DFT results

HSEsol run on monoclinic ScTa2Fe9 (space group C2/m) finished: DOS near EF (about ±0.4 eV) = 0.391 states/eV per atom, near-EF spin polarization = 5.55 %, highest spin moment of any atom = 2.800 μ_B
PBEsol run on trigonal BaYCu2Ge2 (space group P-3m1), neutral barium antisite on the yttrium site, supercell size: 24 atoms finished: DOS near EF (about ±0.4 eV) = 0.533 states/eV per atom
WC run on tetragonal Nb3Si2 (space group P4/mbm), iron substitutional on niobium (4-fold site), 8.33% Fe substitution finished: DOS near EF (about ±0.4 eV) = 0.574 states/eV per atom, near-EF spin polarization = -14.01 %, net magnetic moment of the simulation cell (spin only) = 2.795 μ_B, highest spin moment of any atom = 2.477 μ_B
PBEsol run on tetragonal Ti6Ga2N (space group P4/mmm), neutral missing nitrogen atom, supercell size: 36 atoms finished: DOS near EF (about ±0.4 eV) = 1.089 states/eV per atom